Computed values

Compound & Space group & Functional & Remark & Heat of formation [eV per atom] \\
\hline
NbO$_5$W & Amm2 & r²SCAN & doubtful: it includes the strain energy of another functional's geometry & -2.51 \\